Simulation summary

CdNS3 (space group No. 148); vdW-DF-cx; calculated bandgap energy 0.00 eV